First-principles data

When WNb2S6 [P-6m2] (at 1.5 GPa) is calculated with rev-vdW-DF2, the density of states N(E) averaged over approximately E_F ± 0.2 eV is 0.574 states/eV per atom. When SmAuO2 [R-3m, #166] is calculated with DFT-PBEsol, the formation energy is -2.05 eV per atom. When C7H6FN3O4S2 [P1, #1] (+2.4% (001) biaxial strain) is calculated with HSE06+D3 (remark: doubtful), the harmonic mean of the directional hole effective masses is 7.511 m0. When Ta3W3Mo2 [Immm, #71] (uniaxial strain ε = -1.2% along [001]) is calculated with DFT-HSE06, the density of states N(E) averaged over approximately E_F ± 0.2 eV is 0.417 states/eV per atom, the strain energy is 1.901 meV per atom and the σ_uniaxial (tensile > 0) is -3.217 GPa. When TiGeO4 [I-4, #82] is calculated with DFT-r2SCAN (remark: doubtful), the harmonic mean of the directional hole effective masses is 3.381 m0. We ran DFT-r2SCAN on Gd2Cu2In [P4/mbm, #127] (remark: without LO-TO splitting) and found that its maximum zone-center phonon frequency (no LO-TO splitting) is 180 1/cm. We ran DFT-HSE06 on Pd2AlSn [P21/c, #14] (uniaxial strain ∥ [001]: -2.4%, transverse dimensions constant) and found that its calculated bandgap energy is 0.00 eV. We ran DFT-r2SCAN on In6WO12 [R-3, #148] (strained +1.8% in shear between [1-100] and [0001]) and found that its average nearest-neighbor distance ⟨d_NN⟩ is 2.024 Å, its shortest W–X distance (X in the first shell) is 1.928 Å and its maximum first-shell bond length around tungsten is 1.939 Å. When TiTeSe2 [Pm, #6] (uniaxial strain ε = +3.6% along [100]) is calculated with r2SCAN+D3(BJ) (remark: doubtful), the strain energy is 8.557 meV per atom. When MnP-type MoAs [Pnma] (-0.75% uniaxial strain along [010]) is calculated with DFT-r2SCAN, the volume is 16.2 A^3/atom. When K2CuAuC4 [P4/mmm, #123] is calculated with DFT (LDA), the C33 is 470.1 GPa, the C44 is 1.35 GPa and the Hill-averaged Poisson ratio is 0.314. When C7BrF4N [Pna21, #33] (P = 1 GPa) is calculated with r2SCAN+D3(BJ)+SOC, the average electron effective mass is 3.04 m0. We ran SevenNet-l3i5 (machine-learned potential) on Ca3Al2S5Se [R3, #146] and found that its formation energy is -1.49 eV per atom. We ran DFT-PBEsol on Cu2ZnY2S5 [Cm, #8] and found that its formation energy is -1.12 eV per atom. When LiInO2 [R-3m, #166] is calculated with SevenNet-l3i5 (machine-learned potential) (remark: doubtful: the cell is unstable against strain in DFT), the C11 is 160.6 GPa, the C12 is 59.37 GPa, the C13 is 49.86 GPa, the C33 is 240.0 GPa and the C44 is -13.56 GPa. When ordered Ba0.5Ca0.5TiO3 [Amm2, #38] (-1.5% (010) biaxial strain) is calculated with DFT-r2SCAN, the harmonic mean of the directional hole effective masses is 1.253 m0, the strain energy is 6.377 meV per atom and the mean in-plane stress σ_∥ (positive = tensile) is -5.395 GPa. We ran SevenNet-0 (machine-learned potential) on La6GeAs2 [Amm2, #38] and found that its lowest optical phonon frequency at Γ (imaginary shown as negative) is 32.51 1/cm. We ran HSE12s on CaYFe2O5 [P4/mmm, #123] and found that its magnetization M is 1.00 Bohr magnetons per atom. We ran MACE-MPA-0 (machine-learned potential) on CuInHf2O6 [R3] and found that its lowest optical phonon frequency at Γ (imaginary shown as negative) is 82.18 1/cm. We ran optPBE-vdW on Hf3NbO8 [Cmmm, #65] (uniaxial strain ∥ [010]: +4.5%, transverse dimensions constant) and found that its density of states N(E) averaged over approximately E_F ± 0.4 eV is 0.413 states/eV per atom. We ran DFT-r2SCAN on pyrochlore Bi2Sn2O7 (+1% (110) biaxial strain) and found that its average electron effective mass is 0.40 m0. We ran mBEEF on PdPtNiSi3 [Pmm2, #25] and found that its density of states N(E) averaged over approximately E_F ± 0.2 eV is 0.322 states/eV per atom. We ran DFT-PBEsol on RhCo2Ni8 [C2/m, #12] (-1.6% (010) biaxial strain) and found that its magnetization M is 0.84 Bohr magnetons per atom. When Li2CrBr5 [Cm, #8] is calculated with MACE-MPA-0 (machine-learned potential), the volume is 29.1 A^3/atom.